Simulation summary

Crystal & System & Functional & Frequency below which heat is carried (50%) [cm-1] & Frequency below which heat is carried (90%) [cm-1] \\
\hline
langasite-type Sr3Ga3NbSi2O14 & at 300 K & r²SCAN & 55 & 240 \\